When TiTa₂B₄ [#71] is calculated with r2SCAN, the absolute value of the nuclear quadrupole coupling constant of tantalum is 545 MHz and the highest nuclear quadrupole resonance frequency of tantalum is 109 MHz.